Relaxed structures from a DFT study of La on Hf's site next to Zr on Hf's site in HfO2 (Pca21)

They can include metastable forms, forms that only their symmetry keeps from distorting, and reference structures, such as a clean host or a free molecule. Many lattices were held, and may come from another functional. Learned potentials proposed many of the starting structures, and made any amorphous part.

A supercell with the defect (46 Hf, 1 La, 96 O and 1 Zr atoms, net moment 1 μB), relaxed in HSE06:
144
Lattice="-5.2461 -10.0602 5.0588 -5.2461 5.0301 -10.1176 5.2461 -5.0301 -10.1176" pbc="T T T"
Hf -0.178 -1.195 -17.677
O -1.379 -4.82 -16.457
O -1.403 0.201 -16.405
O -0.706 -2.166 -15.869
Zr -2.423 -6.185 -15.188
Hf 0.179 -3.863 -15.183
Hf -2.449 -1.17 -15.156
O -3.858 -5.22 -13.916
O -1.209 -4.812 -13.902
O -3.839 -0.184 -13.911
O -1.219 0.198 -13.895
O -1.9 -7.203 -13.364
O -4.541 -2.863 -13.36
O 0.699 -2.858 -13.366
O -1.929 -2.157 -13.342
O -4.48 -7.837 -13.093
Hf -0.182 -6.204 -12.651
Hf 2.424 -3.868 -12.68
Hf -2.788 -8.885 -12.597
Hf -5.445 -6.165 -12.596
Hf -2.797 -3.858 -12.638
Hf -0.184 -1.17 -12.643
Hf -2.797 1.18 -12.625
O 3.72 -4.956 -11.459
O -1.394 -9.878 -11.375
O -4.032 -5.213 -11.371
O 1.17 -5.202 -11.389
O -1.423 -4.841 -11.382
O -4.028 -0.194 -11.383
O -1.408 0.19 -11.374
O -4.032 -10.261 -11.348
O -5.944 -2.175 -10.854
O -5.959 -7.174 -10.793
O -0.709 -7.191 -10.837
O -3.323 -2.865 -10.828
O 1.979 -2.875 -10.833
O -0.688 -2.168 -10.831
O -3.31 2.139 -10.792
O -3.284 -7.935 -10.71
Hf 0.175 -8.873 -10.152
Hf -2.465 -11.236 -10.112
Hf -5.083 -8.883 -10.116
Hf -2.454 -6.199 -10.102
Hf 2.763 -6.236 -10.101
Hf 0.163 -3.867 -10.117
Hf -5.072 -3.849 -10.1
Hf -2.449 -1.174 -10.113
Hf -5.069 1.176 -10.107
O -1.238 -9.829 -8.869
O 1.357 -5.236 -8.856
O -6.464 -4.843 -8.851
O -1.222 -4.837 -8.854
O -3.839 -0.203 -8.856
O -6.461 0.172 -8.865
O -1.226 0.186 -8.853
O -3.855 -10.257 -8.832
O -3.847 -5.225 -8.85
O 3.899 -4.956 -8.757
O -1.905 -12.226 -8.312
O -4.561 -7.898 -8.271
O 0.701 -7.896 -8.328
O 3.335 -7.261 -8.308
O -7.176 -7.187 -8.284
O -1.932 -7.177 -8.274
O -4.531 -2.868 -8.302
O 0.74 -2.832 -8.337
O -7.14 -2.178 -8.343
O -1.911 -2.177 -8.306
O -4.547 2.149 -8.282
Hf -0.132 -11.173 -7.729
Hf -2.848 -8.857 -7.608
Hf 2.449 -8.897 -7.588
Hf -5.429 -6.186 -7.576
Hf -0.177 -6.216 -7.584
Hf -8.023 -3.869 -7.597
Hf -2.791 -3.866 -7.58
Hf 2.435 -3.892 -7.583
Hf -5.406 -1.176 -7.592
Hf -0.186 -1.173 -7.577
Hf -2.797 1.171 -7.591
O 1.211 -10.201 -6.378
O -9.175 -5.311 -6.387
O -4.052 -10.24 -6.304
O -1.408 -9.863 -6.296
O -4.015 -5.231 -6.326
O 1.217 -5.224 -6.323
O -1.394 -4.851 -6.326
O -6.616 -4.81 -6.321
O -4.012 -0.19 -6.333
O -1.401 0.192 -6.329
O -8.461 -2.774 -5.878
O -0.75 -11.774 -5.826
O -3.322 -7.913 -5.768
O 1.922 -7.886 -5.765
O -5.955 -7.18 -5.77
O -0.708 -7.228 -5.778
O -3.308 -2.877 -5.777
O 1.917 -2.858 -5.786
O -0.701 -2.174 -5.787
O -5.883 -2.136 -5.766
O -3.323 2.162 -5.768
Hf -7.714 -6.178 -5.053
Hf -2.448 -6.205 -5.059
Hf -5.067 -3.854 -5.055
Hf 0.177 -3.854 -5.051
Hf -2.445 -1.183 -5.061
La 0.056 -13.797 -5.035
Hf -2.586 -11.196 -4.994
Hf -5.106 -8.858 -5.045
Hf 0.188 -8.895 -5.036
O -3.883 -10.219 -3.757
O -1.268 -9.847 -3.775
O -3.836 -5.218 -3.81
O -1.21 -4.851 -3.81
O -6.458 -4.84 -3.795
O -3.849 -0.204 -3.809
O -1.223 0.188 -3.81
O -9.06 -5.25 -3.723
O -1.857 -12.299 -3.327
O -1.904 -2.194 -3.279
O -4.542 -7.875 -3.245
O -7.155 -7.209 -3.234
O -1.924 -7.178 -3.235
O -4.536 -2.864 -3.24
O 0.708 -2.863 -3.243
Hf -2.803 -8.857 -2.505
Hf -5.427 -6.195 -2.527
Hf -0.165 -6.195 -2.532
Hf -2.792 -3.866 -2.548
Hf -0.174 -1.178 -2.517
O -4.036 -10.246 -1.268
O -4.021 -5.221 -1.288
O -1.393 -4.835 -1.281
O -1.423 -9.863 -1.245
O -3.334 -7.887 -0.699
O -5.944 -7.182 -0.691
O -3.333 -2.873 -0.741
O -0.696 -2.17 -0.702
Hf -2.468 -11.234 0.021
Hf -5.084 -8.895 0
Hf -2.421 -6.203 -0.018
O -3.856 -10.23 1.238
O -3.837 -5.218 1.217
O -4.561 -7.898 1.848
